First-principles data

| crystal | symmetry | system | method | remark | result |
|---|---|---|---|---|---|
| AlY₃Se₂ | - | (001) surface slab, ~13 Å thick, indexed on the ordered crystal's axes | PBEsol | - | DOS within ~0.2 eV of EF 0.240 states/eV per atom |
| NpIrSn | P-62m | (10-10) surface, 19.0 Å film | PBEsol | - | DOS within ~0.2 eV of EF 2.415 states/eV per atom; spin polarisation in the vicinity of the Fermi level 81.38 %; maximum local spin moment 3.439 μ_B |
| IrB(112̄0) | P6̄m2 | 4.5 Å thick film | SOGGA | - | DOS within ~0.2 eV of EF 0.630 states/eV per atom |
| Pd₃VTi₄(110) | P4/mmm | 8.1 Å thick film | LDA | doubtful: the average over energy may be far from the value at the Fermi level itself, and can even change the other way | DOS within ~0.2 eV of EF 1.424 states/eV per atom |
| CuNiSb₂(112̄0) | P3̄m1 | 14.2 Å thick film | LDA | - | DOS within ~0.2 eV of EF 0.438 states/eV per atom |
| ZnLa₂Si | P2₁/m | - | OFR2 | - | DOS within ~0.2 eV of EF 0.858 states/eV per atom |
| RuSrSi₂ | P2₁/m | - | PBEsol | - | DOS within ~0.2 eV of EF 0.420 states/eV per atom; G_VRH 57.30 GPa; Hill Young's modulus EH 146.0 GPa; ν (Hill average) 0.274; polycrystalline longitudinal sound velocity 5.847 km/s; transverse acoustic velocity vT in polycrystalline form 3.261 km/s |
| WNi3 | I4/mmm | (100) surface, 7.1 Å film | PBEsol | - | DOS within ~0.2 eV of EF 0.718 states/eV per atom |
| NiPd₃Fe₂ | - | (100) surface slab, approximately 12 Å in thickness, {112}-oriented with respect to the parent tetragonal axes | r2SCAN | - | DOS within ~0.2 eV of EF 0.619 states/eV per atom; spin polarisation in the vicinity of the Fermi level -65.34 %; maximum local spin moment 3.527 μ_B |
| ZrPdSn | Pnma | (010) surface, 9.0 Å film | vdW-DF2 | - | DOS within ~0.2 eV of EF 0.863 states/eV per atom |
| ZnAg₄Ca₅ | - | (101) surface slab, ~7 Å thick ({510} of the parent cubic lattice) | HISS+SOC | - | DOS within ~0.2 eV of EF 0.455 states/eV per atom |
| AuBi | - | (110) film, about 10 Å thick | r2SCAN | - | DOS within ~0.2 eV of EF 0.613 states/eV per atom |
| FeCuSb(100) | P4/nmm | 7.7 Å thick film | PBEsol | - | DOS within ~0.2 eV of EF 0.661 states/eV per atom; spin polarisation in the vicinity of the Fermi level -21.84 %; maximum local spin moment 2.466 μ_B |
| OsO₂Cl₂ | I4/mmm | free-standing 2D crystal, 3L | rMS-RPBEl | doubtful | DOS within ~0.2 eV of EF 0.918 states/eV per atom; maximum local spin moment 0.000 μ_B |
| Sc3RhNi2 | P4/mmm | - | LDA | - | DOS within ~0.2 eV of EF 0.541 states/eV per atom |
| W2Mo | I4/mmm | - | HSE03 | - | DOS within ~0.2 eV of EF 0.402 states/eV per atom; average Fermi velocity 8.035 10⁵ m/s |
| Ru₅Cr₈ | - | (101̄1) surface slab, thickness ~8 Å, Ta replacing the outermost Cr atoms | OFR2 | - | DOS within ~0.2 eV of EF 1.220 states/eV per atom |
| Hf₃C₂ | R3̄m | - | MS-PBEl | - | DOS within ~0.2 eV of EF 0.471 states/eV per atom |
| BaAu3Si | R3m | (11-20) surface, 13.5 Å film | LDA | doubtful: the cells may differ in a second way, such as a distortion that only some of them made, so their differences needn't come from the stated change | DOS within ~0.2 eV of EF 0.381 states/eV per atom |
| SnCu₂Pd₂ | C2/m | - | optB88-vdW | - | DOS within ~0.2 eV of EF 0.380 states/eV per atom |
| Au₄Ba₃(010) | Immm | 11.7 Å thick film | PBEsol | - | DOS within ~0.2 eV of EF 0.546 states/eV per atom |
| Ag₂Ta₃(110) | I4/mmm | 9.5 Å thick film | HISS | - | DOS within ~0.2 eV of EF 0.504 states/eV per atom |
| ordered Hf₀.₈Zr₀.₂C(100) | I4/m | 14.6 Å thick film | HISS | - | DOS within ~0.2 eV of EF 0.068 states/eV per atom |
| Ta3W4Cr | P4/mmm | (110) surface, 8.9 Å film | r2SCAN | doubtful | DOS within ~0.2 eV of EF 0.666 states/eV per atom |